DFT results

Crystal & System & Method & Remark & Result \\
\hline
gaseous Ru(acac)(CO) & name: (acetylacetonato)(carbonyl)ruthenium & ωB97M-V//ωB97X-D3(BJ) & not checked against measurements; spin-contaminated & EA_vert 0.86 eV \\
gaseous Ir(OMe) & name: methoxoiridium & B2GP-PLYP-D3(BJ)//ωB97X-D3(BJ) & not checked against measurements; spin-contaminated & EA_vert 1.17 eV \\
gaseous Ni(CO) & name: carbonylnickel & PBE0-D3(BJ)//ωB97X-D3(BJ) & not checked against measurements & EA_vert 0.58 eV; adiabatic electron affinity E$_{ea}$ 0.62 eV; VDE (anion) 0.62 eV \\
gaseous Ni(OH)(Me-amd) & name: (N,N'-dimethylacetamidinato)(hydroxo)nickel & r²SCAN-D4//ωB97X-D3(BJ) & not checked against measurements; the double hybrid and the other functionals disagree & EA_vert 0.51 eV; adiabatic electron affinity E$_{ea}$ 0.78 eV; VDE (anion) 1.17 eV \\
gaseous Mo(MeCp)(CO) & name: carbonyl(methylcyclopentadienyl)molybdenum & ωB97M-V//ωB97X-D3(BJ) & not checked against measurements; a ground state's spin is unsure; spin-contaminated & EA_vert 0.52 eV \\
gaseous FeBr2(CO) & name: dibromo(carbonyl)iron & B2GP-PLYP-D3(BJ)//ωB97X-D3(BJ) & not checked against measurements; the double hybrid and the other functionals disagree; spin-contaminated; an electronic state is unsure & EA_vert 1.18 eV \\
gaseous WCl5(OMe2) & name: pentachloro(dimethyl ether)tungsten & ωB97M-V//ωB97X-D3(BJ) & not checked against measurements & EA_vert 3.10 eV \\
gaseous CoF(CO) & name: carbonylfluorocobalt & PBE0-D3(BJ)//ωB97X-D3(BJ) & not checked against measurements; the double hybrid and the other functionals disagree & EA_vert 1.21 eV; VDE (anion) 1.65 eV \\
gaseous Mo(iPrCp)2 & name: bis(isopropylcyclopentadienyl)molybdenum & B2GP-PLYP-D3(BJ)//ωB97X-D3(BJ) & not checked against measurements & EA_vert 0.48 eV; adiabatic electron affinity E$_{ea}$ 0.80 eV; VDE (anion) 0.91 eV \\
gaseous IrI3 & name: iridium triiodide & PBE0-D3(BJ)//ωB97X-D3(BJ) & not checked against measurements; a ground state's spin is unsure; probably a little low, as the bonds to iodine come out too short & EA_vert 2.75 eV; VDE (anion) 3.32 eV \\
gaseous ReS & name: rhenium monosulfide & CCSD(T)//ωB97X-D3(BJ) & not checked against measurements; includes a large, rough spin-orbit shift; a ground state's spin is unsure & EA_vert 2.14 eV; adiabatic electron affinity E$_{ea}$ 2.15 eV \\
gaseous InMeI2 & name: diiodo(methyl)indium & PBE0-D3(BJ)//ωB97X-D3(BJ) & not checked against measurements; probably a little low, as the bonds to iodine come out too short & EA_vert 0.43 eV; VDE (anion) 2.51 eV \\